{"formula": "NbIr8", "sg": "I4/mmm", "case": "(110) face, d_slab = 11.6 Å", "xc": "PET-OMAD-S (machine-learned potential)", "surface energy [J/m²]": 2.79}
{"formula": "ZrGeO4", "sg": "I41/amd", "case": "(110) face, d_slab = 4.7 Å", "xc": "AM05", "remark": "doubtful: it includes the strain energy of another functional's geometry", "surface energy [J/m²]": 1.06}
{"formula": "Nb3Ru4Al", "sg": "P4/mmm", "case": "(110) face, d_slab = 6.5 Å", "xc": "PBEsol", "surface energy [J/m²]": 2.40}
{"formula": "ZrNbGa", "sg": "I4/mmm", "case": "(100) face, d_slab = 7.6 Å", "xc": "HSE12s", "remark": "doubtful: it includes the strain energy of another functional's geometry", "surface energy [J/m²]": 2.26}
{"formula": "HfO2", "sg": "C2/m", "case": "(010) surface, 11.8 Å film", "xc": "WC", "remark": "doubtful: it includes the strain energy of another functional's geometry", "surface energy [J/m²]": 1.56}
{"formula": "Cu2Sb3", "sg": "R-3c", "case": "(10-11) face, d_slab = 14.0 Å", "xc": "HISS", "remark": "doubtful: it includes the strain energy of another functional's geometry", "surface energy [J/m²]": 0.47}
{"formula": "SrCaNF", "sg": "R3m", "case": "(11-20) face, d_slab = 7.2 Å", "xc": "PET-MAD-S 1.6 (machine-learned potential)", "surface energy [J/m²]": 1.07}
{"formula": "Ba8Pt3Pd2", "sg": "C2/m", "case": "(110) face, d_slab = 15.3 Å", "xc": "HSE06", "remark": "doubtful: it includes the strain energy of another functional's geometry", "surface energy [J/m²]": 0.40}
{"formula": "ordered PbS0.75Se0.25", "sg": "P21/m", "case": "(010) face, d_slab = 6.3 Å", "xc": "MACE-MPA-0 (machine-learned potential)", "surface energy [J/m²]": 0.39}
{"formula": "La3Mn2N5", "sg": "Immm", "case": "(100) surface, 3.6 Å film", "xc": "LDA", "remark": "not the ground state; doubtful: it includes the strain energy of another functional's geometry", "surface energy [J/m²]": 1.29}
{"formula": "InAl2AsSb2", "sg": "Imm2", "case": "(010) face, d_slab = 19.4 Å", "xc": "HISS", "remark": "doubtful: it includes the strain energy of another functional's geometry", "surface energy [J/m²]": 0.67}
{"formula": "Pd3Se2", "sg": "R32", "case": "(0001) face, d_slab = 10.4 Å", "xc": "optB88-vdW", "remark": "doubtful: it includes the strain energy of another functional's geometry", "surface energy [J/m²]": 1.11}
{"formula": "SrCoSi", "sg": "P4/nmm", "case": "(100) face, d_slab = 3.9 Å", "xc": "HSEsol", "remark": "doubtful: it includes the strain energy of another functional's geometry", "surface energy [J/m²]": 1.22}
{"formula": "LaNiCuGa", "sg": "R3m", "case": "(11-20) face, d_slab = 8.4 Å", "xc": "r²SCAN", "surface energy [J/m²]": 1.27}
{"formula": "LaO3", "sg": "Cmcm", "case": "(001) face, d_slab = 10.4 Å", "xc": "r²SCAN+D3(BJ)-ATM", "surface energy [J/m²]": 0.86}
{"formula": "W2Co3Pt4", "sg": "C2/m", "case": "(100) face, d_slab = 12.1 Å", "xc": "PET-OMat-S (machine-learned potential)", "surface energy [J/m²]": 2.56}